Compound  Space group  Case  Method  Remark  Result  observed
La2Cu2Cd  Cmmm  (100) facet, 6.5 Å slab  PBE  -  surface energy γ 0.97 J m⁻²  -
CuPt-ordered GaAlAs2  -  (11-20) facet, 6.1 Å slab  HSEsol  -  IP 5.66 eV  -
CsCrS2  R-3m  -  r2SCAN+rVV10  -  maximum local spin moment 2.881 μ_B  -
Li3FeN2 (lithium iron nitride)  C2/c  -  vdW-DF-cx  -  density of electronic states g(E) within roughly 0.4 eV on either side of the Fermi level 0.386 states/eV per atom; electron spin polarization in an energy window around E_F -27.16 %; maximum local spin moment 0.512 μ_B  -
FeCoNi  P3m1  neutral Co_Fe center, vs. pure elements, 27 atoms/cell  MACE-MPA-0 (machine-learned potential)  -  formation enthalpy -0.12 eV  -
K5Cl3Br2  Immm  -  PBE  -  conduction-band effective mass 0.42 m_e  -
Al3N2As  Imm2  (100) facet, 8.2 Å slab  PBE  -  electron affinity χ 3.71 eV  -
PtVSi  P6_3/mmc  -  PBEsol  -  volume 13.6 Å³ per atom  -
SnCdTe2  R-3m  (11-20) surface, 6.7 Å film  PBE  -  density of electronic states g(E) within roughly 0.2 eV on either side of the Fermi level 0.337 states/eV per atom  -
SnSi5C6  P3m1  P_C center (site 2 of 6), 1 of 24 replaced  HSE06  -  calculated maximum gap around the Fermi energy 0.946 eV; calculated occupied-unoccupied gap 0.000 eV  -
SnGe3  R3m  (11-20) facet, H-terminated 4.2 Å slab  PET-MAD-S 1.6 (machine-learned potential)  -  surface formation energy with respect to the bulk and H2 molecules 0.425 J m⁻²  -
hexagonal lanthanum oxide  -  Cl_O center (4-fold site), 1 of 18 replaced  r2SCAN  -  substitutional energy 4.76 eV  -
CsCl-type cesium bromide  Pm-3m  (110) facet, 18.0 Å slab  HSE06@PBE  -  calculated energy gap 5.08 eV  bulk CsBr (CsCl type, Pm-3m): band gap = 7.3 eV (mostly low-temperature values)
Ga4Te2SeS  -  sheet  PBEsol  -  ⟨d_NN⟩ 2.472 Å; vertical distance between the top and bottom atoms 4.912 Å; a 3.863 Å; b-axis lattice constant 6.683 Å; mean separation ⟨d⟩ between gallium and its 4 closest neighbors 2.508 Å  -
PdNiGe2  Pmc2_1  (010) facet, 11.9 Å slab  r2SCAN  doubtful: it includes the strain energy of another functional's geometry  surface energy γ 1.56 J m⁻²  -
In2GaAs2Sb  Imm2  (100) facet, 8.6 Å slab  revTPSS  -  electron affinity χ 3.81 eV  -
Ta2NbC3  Fmmm  -  PBE  -  a 4.477 Å; b-axis lattice constant 4.478 Å; lattice constant c 13.43 Å; theoretical density 12.11 g/cm3; ⟨d_NN⟩ 2.223 Å; mean separation ⟨d⟩ between niobium and its 6 closest neighbors 2.245 Å  -
KO3Cl  Pnma  (100) surface, 20.7 Å film  PET-MAD-S 1.6 (machine-learned potential)  -  surface energy γ 0.12 J m⁻²  -
Al2O3 (alumina)  R3m  Ga_Al center (5-fold site), 1 of 14 replaced  PBE  -  substitutional energy 3.32 eV  -
YOI (yttrium oxyiodide)  P4/nmm  atomically thin sheet, 2 ML  SevenNet-l3i5+D3(BJ) (machine-learned potential)  -  cleavage energy 0.29 J m⁻²  -
HfNbCN  R3m  Ta substituting for Nb, 1 in 7  PET-OMat-S (machine-learned potential)  -  substitutional energy -0.20 eV  -
Cs2WCl6  -  (110) film, about 7 Å thick, with F for the outermost Cl  HSE06  -  calculated energy gap 0.83 eV  -
Sn3Ge6Se4S2Te3  Cm  -  PBE  doubtful  conduction-band effective mass 0.31 m_e  -
antiperovskite MgCNi3  -  S_C center, 1 of 8 replaced  r2SCAN  doubtful: it includes the strain energy of another functional's geometry  substitutional energy -0.58 eV  -